Simulation summary

Ag2Al13 [P-1] was studied in DFT-r2SCAN, where its average volume per atom equals 16.2 Å³ per atom. FrBa2Nb3O10 [P4/mmm] was studied in DFT-r2SCAN, where its E_form equals -3.04 eV/atom.